At the r2SCAN level, Pt4Mg3Al in I4/mmm shows a V/N of 15.1 Å^3/atom.
According to HSE06, monoclinic ordered In₀.₂Ga₀.₈P in Cm, monoclinic has an average P-site bond length (4 nearest neighbors) of 2.404 Å.
At the r²SCAN+D3(BJ) level, triclinic ordered SnS₁.₅Se₀.₅ in P1̄, triclinic (-3.6% (001) biaxial strain) shows a cell length a of 6.246 Å, a cell parameter along the b axis of 7.132 Å, a unit-cell parameter c of 7.406 Å, a calculated density of 5.006 g/cm^3, an average nearest-neighbor distance ⟨dNN⟩ of 2.558 Å and a minimum first-shell coordination distance d_min of Se of 2.648 Å.
As measured, unstrained CdTe (F-43m) has a band gap of 1.5 eV (bulk). According to AM05, cinnabar CdTe (+3% shear, axes [112̄0] and [11̄00]) has a calculated Eg of 0.15 eV.